| Formula | Symmetry | System | Theory | Remark | Result | observed |
|---|---|---|---|---|---|---|
| Al2GaLa2Ge | P-6m2 | - | DFT (PBEsol) | - | formation energy per atom -0.67 eV/atom | - |
| ordered Mg0.5Zn0.5La2 | P4/mmm | Al_{Mg}, 1 in 4 | hybrid DFT (HSE06) | - | ΔE_sub -0.51 eV | - |
| gallium selenide | C2/m | 2D slab, 1 layer | r2SCAN+D3(BJ) | - | electron affinity 3.41 eV | GaSe (phase not stated): electron affinity = 3.35 eV |
| Sn6InCuAu4 | R3 | Pt_{Au} (site 1 of 4), 1 in 8 | hybrid DFT (HSE06) | - | ΔE_sub -1.20 eV | - |
| Zn3Au2Rh | P4/mmm | - | DFT (r2SCAN) | - | density of states N(E) averaged over approximately E_F ± 0.4 eV 0.258 states/eV per atom | - |
| Sn2NbZrS8 | Pm | Bi_{Sn} (site 2 of 2), 1 in 8 | rVV10 | - | density of states N(E) averaged over approximately E_F ± 0.4 eV 0.212 states/eV per atom | - |
| AgSrBa2 | Pnma | (100)-oriented surface, 4.2 Å film | vdW-DF-cx | doubtful: it includes the strain energy of another functional's geometry | surface energy γ 0.82 J/m^2 | - |
| indium antimonide | Cmcm | Co_{In} (site 1 of 2), 8.33% Co | PBEsol+DMFT | - | largest paramagnetic-state d-shell local moment at long times 0.183 μB; max. instantaneous d moment 1.345 μB | - |
| ZnCu2GeS2Se2 | Pmn2_1 | (110)-oriented surface, 10.0 Å film | DFT (r2SCAN) | - | electron affinity 3.76 eV | - |
| IrK2Cl2Br4 | C2/m | (001)-oriented surface, 11.7 Å film | WC | - | work function φ 5.79 eV | - |
| NbCuK2S4 | Fddd | (100)-oriented surface, 6.9 Å film | DFT (r2SCAN) | - | mean nearest-neighbour distance 2.462 Å; z_max − z_min of the slab's atomic positions 5.940 Å; minimum interatomic distance 2.141 Å | - |
| In2BaO4 | P2_1/m | Si_{In} (site 1 of 2), 1 in 8 | DFT (PBEsol) | - | ΔE_sub -0.91 eV | - |
| Ga2NiBa | Cmcm | (001)-oriented surface, 14.1 Å film | r2SCAN+rVV10 | - | work function φ 3.18 eV | - |
| ZnCdMg6S8 | P4/mmm | Bi_{S} (next to 6 Mg), 1 in 16 | DFT (LDA) | doubtful: it includes the strain energy of another functional's geometry | ΔE_sub 4.87 eV | - |
| SnFr2I4 | I4/mmm | (001)-oriented surface, 9.6 Å film | DFT (r2SCAN) | - | electron affinity 3.09 eV | - |
| Ge2SiN4 | I4_1/amd | In_{Ge}, 1 in 8 | DFT (LDA) | doubtful: it includes the strain energy of another functional's geometry | ΔE_sub 2.96 eV | - |
| RhBiF6 | R-3 | Ru_{Rh}, 1 in 4 | r2SCAN+rVV10 | - | calculated width of the largest electronic gap close to E_F 0.669 eV; calculated electronic gap between occupied and empty levels 0.669 eV | - |
| Co13V3 | Amm2 | Co_{V}^{×} (next to 10 Co and 2 V), 32-atom cell | DFT (PBEsol) | doubtful | density of states N(E) averaged over approximately E_F ± 0.4 eV 1.235 states/eV per atom; spin polarization near the Fermi level -33.64 %; cell spin magnetic moment 26.92 μB; highest spin moment of any atom 1.677 μB | - |
| SnAg3La4 | I4/mmm | Bi_{Sn}, 1 in 4 | OFR2 | - | density of states N(E) averaged over approximately E_F ± 0.4 eV 1.036 states/eV per atom | - |
| Zn3Be2SSe4 | Cm | Va_{Be}^{×} (next to 2 S and 2 Se), 30-atom cell | DFT (r2SCAN) | doubtful: the moment doesn't fit the electron count, so bands are partly filled on this k-mesh | cell spin magnetic moment 0.728 μB; highest spin moment of any atom 0.154 μB | - |
| Sr4Hf3ZrO12 | P-1 | K substituting for Sr (site 2 of 2), 1 in 8 | DFT (r2SCAN) | - | calculated width of the largest electronic gap close to E_F 4.522 eV; calculated electronic gap between occupied and empty levels 0.000 eV | - |
| SnNi2La2 | P4/mbm | (100)-oriented surface, 7.5 Å film | HSE12 | doubtful: it includes the strain energy of another functional's geometry | surface energy γ 1.13 J/m^2 | - |
| NbW | Cmmm | (010) surface, 9.1 Å film | DFT (r2SCAN) | - | mean nearest-neighbour distance 2.733 Å; z_max − z_min of the slab's atomic positions 6.909 Å; minimum interatomic distance 2.667 Å | - |
| BiIr4As3S4 | R3 | - | DFT (r2SCAN) | - | bulk modulus B 166 GPa | - |
| Zn2Rh2Sr | I4/mmm | - | MACE-MPA-0 (machine-learned potential) | - | arithmetic mean of the Voigt and Reuss shear moduli 26.42 GPa; Young's modulus E in the Hill approximation 70.66 GPa; elastic stiffness constant C11 108.4 GPa; elastic stiffness constant C12 31.46 GPa; elastic stiffness constant C13 69.85 GPa; elastic stiffness constant C33 114.5 GPa | - |
| HfGa2MgO6 | R3 | Va_{O}^{×} (site 2 of 2), 40-atom cell | hybrid DFT (HSE06) | - | calculated width of the largest electronic gap close to E_F 4.028 eV; calculated electronic gap between occupied and empty levels 4.028 eV | - |
| MoTlOCl4 | C2 | sheet, 1 layer | rVV10 | - | magnetic moment 0.14 μ_B/atom | - |
| PtZrSi | P-62m | (10-10)-oriented surface, 9.5 Å film | N12 | doubtful: it includes the strain energy of another functional's geometry | surface energy γ 2.38 J/m^2 | - |
| SrHN | Cmcm | S_{N}, 1 in 16 | DFT (r2SCAN) | - | cell spin magnetic moment 1 μB; highest spin moment of any atom 0.325 μB | - |
| InZr4MgC2 | P-6m2 | Zn_{In}, 1 in 4 | DFT (r2SCAN) | - | ΔE_sub 1.04 eV | - |
| SnGeSi12 | R3m | Va_{Si}^{×} (site 8 of 12), 56-atom cell, from the pure elements | MACE-MPA-0 (machine-learned potential) | - | formation enthalpy 2.51 eV | - |
| AuSrP | P2_13 | (001)-oriented surface, 6.5 Å film | r2SCAN+SOC | - | electron affinity 3.42 eV | - |